| Compound | Space group | System | Theory | Remark | Result |
|---|---|---|---|---|---|
| Ni2Al3 intermetallic | P-3m1 | C_{i} defect, another low site, C next to 5 Al, host Ni displaced off the lattice sites, 0.71 Å from the nearest ideal Ni site | PBEsol on rescaled r2SCAN geometries | not checked against measurements | relative energy E_rel with respect to the site most favoured by r2SCAN (C with 1 Ni and 4 Al neighbours, no zero-point correction) 0.04 eV |
| iridium oxide IrO2 | P42/mnm | Cl_{i} defect, another low site, Cl takes a site of O and pushes that atom out, Cl next to 3 Ir and 5 O, host O displaced off the lattice sites, 0.38 Å from the nearest ideal O site | PBEsol on rescaled r2SCAN geometries | not checked against measurements | ZPE-uncorrected site energy measured from the r2SCAN-preferred chlorine site (coordination of 3 Ir and 2 O, host oxygen displaced off the lattice sites) 0.03 eV |